{"formula": "KNaPbCd3O6", "sg": "P3112", "case": "(11-24) surface", "xc": "r2SCAN", "surface energy [J/m^2]": 0.60}